First-principles data

Rh/Rh(111), single adatom at an A-type step
functional: transition-state theory on r2SCAN+rVV10 with PBEsol's prefactor
remark: this method missed its lab check on barriers; the slab's magnetism may be an artefact
intralayer hop rate per path on the terrace, 25 °C: 3.9e+09 s⁻¹
intralayer hop rate per path on the terrace, 100 °C: 1.4e+10 s⁻¹
intralayer hop rate per path on the terrace, 250 °C: 6.1e+10 s⁻¹

a single Cu adatom at a B step (with a triangular microfacet), with Mn in every second site of its edge, of Cu(111)
functional: transition-state theory on PBEsol
remark: the same calculation in r2SCAN+rVV10 missed its lab check on barriers; the added element's arrangement is assumed
intralayer hop rate per path on the terrace, 25 °C: 6e+10 s⁻¹

single ruthenium adatom at a B step with a triangular microfacet on Ru(0001), with Al in every third edge site
functional: transition-state theory on PBEsol
remark: the same calculation in r2SCAN+rVV10 missed its lab check on barriers; functionals disagree on its spin; the added element's arrangement is assumed
intralayer hop rate per path on the terrace, 25 °C: 0.011 s⁻¹
intralayer hop rate per path on the terrace, 100 °C: 8.7 s⁻¹
intralayer hop rate per path on the terrace, 250 °C: 18000 s⁻¹
intralayer hop rate per path on the terrace, 400 °C: 1.3e+06 s⁻¹

a single Mo adatom at a close-packed step, with Ta in every second site of its edge, of Mo(110)
functional: transition-state theory on PBEsol with r2SCAN+rVV10's prefactor
remark: the same calculation in r2SCAN+rVV10 missed its lab check on barriers; the added element's arrangement is assumed
intralayer hop rate per path on the terrace, 25 °C: 1.4 s⁻¹
intralayer hop rate per path on the terrace, 100 °C: 400 s⁻¹
intralayer hop rate per path on the terrace, 250 °C: 240000 s⁻¹
intralayer hop rate per path on the terrace, 400 °C: 8.5e+06 s⁻¹